DFT results

| formula | space group | case | theory | result |
|---|---|---|---|---|
| Ga2HgSe2Si4 | P6_3/mmc | carriers: electrons | hybrid DFT (HSE06) | effective mass m* of electrons along the axis of smallest mass from the HSE06 hybrid functional 0.30 m₀; maximum eigenvalue of the electron effective mass tensor at the HSE06 level 0.93 m₀; assured conduction-band density of states effective mass at the HSE06 level 1.30 m₀; HSE06 Fermi surface complexity factor for electrons 7; assured electron complexity factor (HSE06) 6.7; min[E_CB2(k) − E_CB1(k)] for k near the CBM (HSE06) 0.00 eV |
| As2Se3 | Pnma | carriers: electrons | hybrid DFT (HSE06) | effective mass m* of electrons along the axis of smallest mass from the HSE06 hybrid functional 0.12 m₀; maximum eigenvalue of the electron effective mass tensor at the HSE06 level 5.39 m₀; assured conduction-band density of states effective mass at the HSE06 level 1.41 m₀; HSE06 Fermi surface complexity factor for electrons 10.2; assured electron complexity factor (HSE06) 10.2; min[E_CB2(k) − E_CB1(k)] for k near the CBM (HSE06) 0.00 eV |
| S3SbSc | Pnma | carriers: electrons | hybrid DFT (HSE06) | effective mass m* of electrons along the axis of smallest mass from the HSE06 hybrid functional 0.21 m₀; maximum eigenvalue of the electron effective mass tensor at the HSE06 level 2.68 m₀; assured conduction-band density of states effective mass at the HSE06 level 0.78 m₀; HSE06 Fermi surface complexity factor for electrons 2.1; assured electron complexity factor (HSE06) 2.1; min[E_CB2(k) − E_CB1(k)] for k near the CBM (HSE06) 0.10 eV |
| Ca2PbS3 | Cmcm | carriers: both | hybrid DFT (HSE06) | effective mass m* of electrons along the axis of smallest mass from the HSE06 hybrid functional 0.12 m₀; density of states effective mass for electrons m_de with the HSE06 hybrid functional 1.00 m₀; assured conduction-band density of states effective mass at the HSE06 level 1.00 m₀; HSE06 Fermi surface complexity factor for electrons 12.0; assured electron complexity factor (HSE06) 12.0; min[E_CB2(k) − E_CB1(k)] for k near the CBM (HSE06) 0.00 eV |